Crystal	Case	Method	Remark	Passivation reaction energy (negative if exothermic) exchanging atoms with orthorhombic S8 and grey As (Fermi level at mid-gap of GaAs) [eV]
an As dangling bond (backed by two Ga) with S in place of the As near the interface of Al2O3 on As-terminated GaAs(001)	0.7 Å into the GaAs from interface 1, the upper As-terminated (001) face of GaAs against Al2O3	HSE06	one site in one model; not checked against measurements	-0.99